Computed values

yttrium fluoroselenide (YSeF) (P4/nmm)
functional: DFT-r2SCAN
theoretical VBM–CBM gap: 1.47 eV